r²SCAN gives CsV4C4 (space group Cmmm) a ΔH_f of -0.26 eV per atom.
r²SCAN predicts that alpha-OsP4 (space group P21/c) has a ΔH_f of -0.45 eV per atom.
r²SCAN gives tetragonal Zn4OsRu3Ni24 (space group P4/mmm) a ΔH_f of -0.02 eV per atom.
r²SCAN predicts that monoclinic Ti2PtSr3O9 (space group C2/m) has a ΔH_f of -2.88 eV per atom.